First-principles data

| formula | symmetry | theory | absorption of a small sphere in water (400 to 700 nm) [μm²/μm³] | absorption of a small sphere in water (700 to 1350 nm) [μm²/μm³] |
|---|---|---|---|---|
| LaCu2In5 | Immm | r²SCAN | 11 | 3.3 |